DFT results

LuScV2O8 in I-4m2, No. 119 by DFT (PBEsol) => electron effective mass 1.07 m0
K3Tl2InI6 in Cm, No. 8 by r2SCAN meta-GGA => electron effective mass 0.37 m0
HfZrN2O in I4mm by mBJ (remark: doubtful) => electron effective mass 0.43 m0
KC2N2Br in C2/m, No. 12 by TASK => electron effective mass 2.35 m0
SnHfSi2O8 in Cmmm by DFT (PBEsol) => electron effective mass 0.38 m0
BaGaAlSe4 in P4/nbm, No. 125 by r2SCAN meta-GGA => electron effective mass 0.34 m0
ScIn3O6 in R3, No. 146 by r2SCAN meta-GGA => electron effective mass 0.29 m0
La2ScAlO6 in R-3 by EV93 (remark: doubtful) => electron effective mass 4.67 m0
RbSnH2 in C2 by DFT-LDA (remark: doubtful) => electron effective mass 0.44 m0
PbZn3S3Te in P3m1, No. 156 by HSE06 hybrid DFT => electron effective mass 0.81 m0
PbHg3ZnTe5 in R3m, No. 160 by HSE06 hybrid DFT => electron effective mass 0.12 m0
Mg3NbSbO8 in R3m, No. 160 by r2SCAN meta-GGA => electron effective mass 0.41 m0